Simulation summary

Hg$_{3}$Ir$_{3}$Sc$_{4}$ in P4/mmm
functional: r2SCAN
surface energy weighted by Wulff facet area fractions: 0.94 J m⁻²
Wulff area ratio A$_{hkl}$/A$_{total}$ for the dominant form: 49 %
equilibrium morphology flatness: 2.26
elongation of the equilibrium morphology: 1
degree of sphericity of the equilibrium crystal habit: 0.83
nanoparticle formation energy (size 5 nm): -0.609 eV atom⁻¹

In$_{4}$HgTe$_{2}$Se in P2/m
functional: r2SCAN+rVV10
shear modulus G: 15 GPa
tensile modulus: 41 GPa

MoLaSr$_{2}$O$_{5}$N(221) in Cmc2$_{1}$
functional: r2SCAN
surface energy: 0.73 J m⁻²

LiTlCd2Te4 in I-42m, neutral Cd vacancy
functional: r2SCAN+rVV10
net magnetic moment of the vacancy supercell relative to the pristine supercell: 0.00 μB

Ta$_{2}$Ca$_{3}$O$_{8}$(122) in P-1
functional: r2SCAN
surface energy: 0.93 J m⁻²

Zr$_{31}$CrO$_{15}$N$_{33}$ in P1, neutral V$_\text{N}$, under nitrogen-rich conditions
functional: r2SCAN
E$_{f}$: 0.65 eV

BaSr8CaSi4Se8 in Pmn21, neutral Se vacancy, Se-rich
functional: r2SCAN
E$_{f}$: 4.75 eV

Ba$_{3}$Si$_{2}$Se$_{2}$ in P2$_{1}$/m
functional: r2SCAN
magnetic moment: 0.00 μB per atom

Zr$_{4}$HfN in C2/c
functional: PBEsol
magnetic moment: 0.00 μB per atom

Mg5NbRh4 in Cmmm
functional: r2SCAN
D$_{calc}$: 6.40 g cm⁻³
formation energy ΔE$_{cp}$ relative to the most competing phases: -11 meV atom⁻¹
cohesive energy of the solid: 4.20 eV atom⁻¹
density of states at the Fermi level: 0.26 per eV per atom

Hf2Zr5InC6Bi in P3m1
functional: r2SCAN
ΔH$_{f}$: -0.88 eV atom⁻¹

Ca2YTh3Sb6 in P-31m
functional: r2SCAN
magnetic moment: 0.00 μB per atom

SbO$_{5}$P in C2/c
functional: r2SCAN
shear modulus G: 52 GPa
tensile modulus: 133 GPa

Hf2N in P-3m1, (01-12) surface
functional: r2SCAN
surface energy: 2.22 J m⁻²

InGa3N4 in P-43m
functional: HSE06 with spin-orbit coupling where it matters, at 300 K
m*$_{DOS}$,h (HSE06): 2.80 m_0

Zn$_{2}$Pd$_{4}$CsAs$_{2}$ in P4/mmm
functional: r2SCAN+rVV10
average volume per atom: 19.7 Å³/atom